C9H20Br4ClN in I-4, #82 | r2SCAN+rVV10 | nearest neighbours (C–H) 1.09 Å | nearest neighbours (C–N) 1.51 Å | nearest neighbours (C–Br) 1.97 Å | nearest neighbours (H–Cl) 2.91 Å